compound  space group  system  theory  result
ordered In0.2Ga0.8Sb  Cm, #8  -  PBEsol  cell length a 7.592 Å; b-axis lattice constant 4.383 Å; c-axis lattice parameter 18.07 Å
Zr2NbMoC4  P-1  B substituting for C (next to 2 Mo, 1 Nb and 3 Zr), 1 in 16  PBE  density of states within about 0.4 eV of the Fermi energy 0.359 states/eV per atom
beta-N4Si3  -  C incorporated on the N sublattice (site 2 of 2), site fraction 1/16  SCAN  total magnetization of the cell 1 Bohr magnetons; highest spin magnetic moment among all atomic sites 0.394 Bohr magnetons
AlAs2Ga2P  P3m1, #156  -  PBE  lowest optical phonon frequency at Γ (imaginary shown as negative) 62.01 cm⁻¹